Computed values

r2SCAN+rVV10 run on dehydrated amorphous SiO2 with strained, exposed Si sites and 1.4 free OH/nm², surface O atom (bonded to H and Si, and to Zr of the adsorbate; 0.3 Å below the adsorbate-free surface's top heavy atom) beside intact adsorbed ZrCl4, 0.69 nm⁻² coverage (remark: one small patch, and a learned potential made the glass; the surface is metastable, as it has a lower form; at best metastable, as a reacted form is lower) finished: bond length O-H = 0.97 Å, bond length O-Si = 1.66 Å, bond length O-Zr (to the adsorbate) = 2.35 Å
r2SCAN+rVV10 run on wurtzite AlN with Zn on 8.33% of the cation sites and Si on 8.33% of the cation sites, (0001) film at +1% biaxial strain, one quasi-random Al40Zn4Si4N48 cell (remark: not checked against measurements) finished: lattice constant a = 3.132 Å, lattice constant c = 4.959 Å
B2GP-PLYP-D3(BJ)//ωB97X-D3(BJ) run on gas-phase dissociative electron attachment e⁻ + SiF3(StBu) → SiF2(StBu) + F⁻ (remark: not checked against measurements) finished: thermochemical threshold energy at 0 K = 3.45 eV
r2SCAN molecular dynamics run on restructured variant of non-crystalline Si3N4 carrying both NH and F, one impact of a neutral 50 eV Ar atom, incident along the normal, on a line that passes 1.77 Å from H 0.7 Å above the top and 1.30 Å from N at the top, slab at 0 K, depths below the host's highest atom, negative above it (remark: the total energy wasn't well conserved; one trajectory, not a mean; a learned potential made the glass) finished: kinetic energy of the slab (at 25 fs) = 13.56 eV, kinetic energy of the slab (at 33.1 fs) = 22.40 eV, kinetic energy of the slab (at 58.3 fs) = 16.17 eV, kinetic energy of the slab (at 100.8 fs) = 16.75 eV, kinetic energy of the slab (at 157.3 fs) = 15.98 eV, kinetic energy of the slab (at 190.2 fs) = 15.35 eV
rev-vdW-DF2 run on hydroxylated (0001) surface of wurtzite ZnO with 5.6 bridging OH groups per nm², band of the O-H stretch of OH bonded to Mo and Zn (one mode per cell) at the reacting site after the step O-H* + MoO2Cl2 → O-MoO2Cl* + HCl, cell covering 1.1 square nanometres (remark: such values missed their lab check in r2SCAN+rVV10; the slab has an unscreened polarization field; the product may have lower forms) finished: harmonic wavenumber = 3614 cm-1
ωB97M(2)//PBE0-D3(BJ) run on gas-phase reaction TaCl5(py) → TaCl5 + pyridine, py: pyridine (remark: not checked against measurements) finished: bond dissociation enthalpy at 298 K = 128.2 kJ/mol
r2SCAN on r2SCAN+rVV10 geometries run on clean Mo(110) surface, N atom (in C2H5N; bonded to 2 C, and to 2 Mo of the surface) of the adsorbed product of the step NMe2* → MeN=CH2* + H* (earlier: NMe2 is adsorbed alone), 0.89 nm⁻² coverage (remark: the product may have lower forms) finished: Bader charge of N (ground state) = -1.25 e, Bader charge of N (with the core hole, counting its charge) = -1.22 e, adsorbate's gain of Bader electrons with the core hole (which overstates the charge transfer) = 0.66
HSE06 on r2SCAN+rVV10 geometries run on tetragonal (P42/nmc) ZrO2 with Ga on 3.12% of the cation sites and Ta on 3.12% of the cation sites, stress-free, one quasi-random Zr30GaTaO64 cell (remark: not checked against measurements) finished: calculated band gap (counting any defect levels) = 5.52 eV
vdW-DF2 run on HfBr4 adsorbed on bare TiN(100), coverage 0.86 per nm², intact (remark: the same calculation in r2SCAN+rVV10 missed its lab check) finished: adsorption energy (negative if bound) = -2.57 eV
r2SCAN+rVV10 run on clean Au(111) surface, etch step CHF3(g) → CHF2 (on 1 Au) + F (on 2 Au) (CHF3 breaking its C-F bond), simulation cell with a 1.16 nm² cross-section parallel to the surface (remark: not checked against measurements) finished: adsorption energy before reaction (negative if bound) = -0.22 eV, reaction energy (from the separated reactants to the product) = 1.22 eV
RPBE//r2SCAN+rVV10 run on hydroxylated monoclinic ZrO2(001) surface with a bridging OH density of 7.5 nm⁻², reaction O-H* + O-Hf(NEtMe)3* → (O)2Hf(NEtMe)2* + HNEtMe (later ligand exchange; following O-H* + Hf(NEtMe)4 → O-Hf(NEtMe)3* + HNEtMe; the grafted Hf is bonded to two O and one OH of the surface), cell cross-section 1.07 nm² parallel to the surface (remark: r2SCAN+rVV10 missed its lab check on barriers) finished: activation barrier = 0.25 eV, reverse barrier (from the adsorbed products) = 1.18 eV, overall barrier (largest rise from any state to a later one, desorption included) = 0.25 eV
r2SCAN + Boltzmann transport with a constant relaxation time run on RuSc3C4 [C2/m], relaxed using the r2SCAN functional, b the shortest axis and a the longest (remark: this method missed its lab check on Hall coefficients for a constant mean free path; the mean Hall coefficient's sign depends on the scattering that is assumed; so anisotropic that a polycrystal's value can lie far from the mean) finished: ordinary weak-field Hall coefficient at 295 K (negative if electron-like) (averaged over directions) = 4.35 ×10⁻¹⁰ m³/C
r2SCAN run on MoP [P-6m2], free-standing 0.8 nm thick (0001) film, 5 atomic layers, both faces Mo-terminated, with 5.5 H atoms/nm² adsorbed in an ordered layer on the top face (remark: magnetic here, unlike the bulk, perhaps spuriously; functionals differ widely on its moments) finished: largest atomic magnetic moment = 0.31 μB, lowest atomic magnetic moment (negative if opposed to the largest) = -0.02 μB, net sum of the atomic magnetic moments (per 11-atom cell) = 1.28 μB
PBEsol ΔSCF on r2SCAN+rVV10 geometries run on clean NiSi(010) (Pnma setting, b the shortest axis), Cl atom (in Cl2P; bonded to P, and to Ni of the surface) of reacted PCl3 (split into Cl2P (on Ni and Si) and Cl (on Si)), 0.89 nm⁻² coverage (remark: not checked against measurements; the thin slab distorts; the surface is metastable, as it has a lower form; other products may be lower) finished: core-level Cl 2p3/2 binding-energy shift (relative to Cl bonded to P in gaseous PCl3, after adding the adsorbate-free surface's work function) = -2.26 eV
harmonic transition-state theory on RPBE//rev-vdW-DF2 run on Ta(CH3)3Cl2(a) + H(a) → Ta(CH3)3Cl(a) + HCl(a) on Al3Ta(110) (Al-terminated) (remark: only an estimate, as no saddle converged) finished: log10 of the backward rate constant in s⁻¹ (300 °C, per site at unit coverages) = 4.9
HISS run on O-site N dopant in low-density a-InGaZnO4 (5.24 g/cc), at the oxygen site bound to gallium at 1.86 and 1.88 Å and to zinc at 2.04 Å before defect formation (remark: a learned potential made the glass; not checked against measurements, and a related check on crystals missed; one site in one model) finished: transition level below conduction band (+1/-1) = 1.40 eV, transition level above valence band (+1/-1) = 2.13 eV